1. TiAlN2 (I41/amd), one C atom captured by the Ti monovacancy, C next to 1 N, one Al atom moved from its own site to a site of Ti, host N displaced off the lattice sites, including the vacancy's formation, C taken from CH4 with release of H2, removed Ti referred to the pure element: PBEsol on rescaled r2SCAN geometries (remark: not checked against measurements; a site further from the vacancy may bind it more) solution energy E_sol excluding zero-point energy 9.04 eV, solution energy including r2SCAN zero-point energy 8.54 eV
2. CoSi (P213), B trapped at a vacancy of Si, B next to 7 Co and 6 Si, including the vacancy's formation, B taken from α-rhombohedral B, removed Si referred to the pure element: RPBE on rescaled r2SCAN geometries (remark: not checked against measurements) solution energy E_sol excluding zero-point energy 1.58 eV
3. IrAl (Pm-3m), Fe incorporated on the Al sublattice: PBEsol on r2SCAN geometries (remark: not checked against measurements) heat of solution of iron (references: bulk Fe and bulk Al) 1.90 eV
4. Ti3SiC2 (titanium silicon carbide) (P63/mmc), Sc incorporated on the Si sublattice: optB86b-vdW on r2SCAN geometries (remark: not checked against measurements) heat of solution of scandium (references: bulk Sc and bulk Si) 1.47 eV
5. HfC (hafnium carbide) (Fm-3m), Os incorporated on the Hf sublattice, rich limits from the elemental reference phases or the onset of spontaneous vacancy formation, neglecting secondary compound phases: optB86b-vdW on r2SCAN geometries (remark: not checked against measurements) defect formation energy of dissolved Os, Hf-rich chemical potentials, bulk Os reference 3.61 eV, defect formation energy of dissolved Os, C-rich chemical potentials, bulk Os reference 2.19 eV
6. TaN (tantalum nitride) (P-6m2), interstitial S, lowest-energy site, S kicks out N and occupies its site, S coordinated by 6 Ta and 4 N, host N displaced off-lattice, S referenced to H2S with H2 as by-product: RPBE on rescaled r2SCAN geometries (remark: not checked against measurements; the small cell strains the interstitial, raising its energy) solution energy E_sol excluding zero-point energy 6.78 eV, solution energy including r2SCAN zero-point energy 6.74 eV
7. interstitially incorporated Y in amorphous Ru50Zr50, starting positions at the largest voids, after relaxation, mean over sites: r2SCAN meta-GGA (remark: not checked against measurements; a learned potential made the glass) solution energy referenced to bulk Y 0.78 eV, dissolution energy at the saddle point of the lowest-barrier hop, relative to bulk Y 2.29 eV
8. ZrSi2 (zirconium disilicide) (Cmcm), W incorporated on the Si sublattice, lowest-energy inequivalent site: r2SCAN meta-GGA (remark: not checked against measurements) heat of solution of tungsten (references: bulk W and bulk Si) 2.36 eV
9. interstitially incorporated Rh in amorphous Y2Si2O7, in the 0 charge state, mean over the most stable site of each cell: r2SCAN+rVV10 on r2SCAN geometries (remark: not checked against measurements; a learned potential made the glass) solution energy referenced to bulk Rh 2.97 eV, solution energy relative to a free Rh atom -2.81 eV
10. amorphous TiSi2O6, one Kr atom, at one cell's lowest site, centred 3.24 Å from the nearest atom of the undisturbed glass, closest contact Kr to O 3.35 Å: r2SCAN on r2SCAN+rVV10 geometries (remark: not checked against measurements; a learned potential made the glass; bonds of the glass change) incorporation energy relative to the isolated gas species (negative if bound) -0.04 eV
11. CuAl2 (copper dialuminide) (I4/mcm), vanadium incorporated on the Cu sublattice: RPBE on r2SCAN geometries (remark: not checked against measurements) heat of solution of vanadium (references: bulk V and bulk Cu) 1.05 eV
12. Ti5Si3 (pentatitanium trisilicide) (P63/mcm), one Ar atom captured by the Ti monovacancy, lowest among symmetry-inequivalent Ti sites, Ar coordinated by 5 Ti + 3 Si, incl. vacancy formation, μ(Ar) from gaseous Ar, μ(Ti) from elemental Ti: r2SCAN meta-GGA (remark: not checked against measurements) solution energy E_sol excluding zero-point energy 6.85 eV, ZPE-corrected solution energy 6.89 eV
13. W2C (P-31m), interstitial Sn: optB86b-vdW on r2SCAN geometries (remark: not checked against measurements; a lower, disordered structure isn't counted) solution energy of Sn relative to bulk Sn 7.85 eV
14. RuSi (ruthenium monosilicide) (Pm-3m), Nb incorporated on the Si sublattice: RPBE on r2SCAN geometries (remark: not checked against measurements; may not be converged with the cell's size) heat of solution of niobium (references: bulk Nb and bulk Si) 1.04 eV
15. CoSi2 (cobalt disilicide) (Fm-3m), Cr incorporated on the Si sublattice, rich limits from the elemental reference phases or the onset of spontaneous vacancy formation, neglecting secondary compound phases: optB86b-vdW on r2SCAN geometries (remark: not checked against measurements) defect formation energy of dissolved Cr, Co-rich chemical potentials, bulk Cr reference -0.04 eV, defect formation energy of dissolved Cr, Si-rich chemical potentials, bulk Cr reference 0.63 eV
16. interstitially incorporated Mo in amorphous Al3O3N, charge state +2, EF at midgap, averaged over the lowest-energy site of each cell: HSE06 on r2SCAN geometries (remark: not checked against measurements; a learned potential made the glass) solution energy relative to a free Mo atom -2.59 eV